DFT (PBEsol) gives Nb substituting for Ti in TiPtSi (Pnma) (1 in 8) a substitution energy of 0.59 eV.
PET-OMat-S (machine-learned potential) gives the point defect Nb_Zr in Al3Au2IrZrHf2 (Amm2) (1/4 substitution) a substitution energy of 1.15 eV.
optPBE-vdW gives the point defect Al_Cd in CdCuNaS2 (P3m1) (1/9 substitution) (remark: doubtful) a substitution energy of -0.24 eV.
vdW-DF-cx gives the point defect Hg_Ga (5-fold site) in Ga6Pt4Ca (P-6m2) (1/18 substitution) (remark: doubtful: it includes the strain energy of another functional's geometry) a substitution energy of 0.41 eV.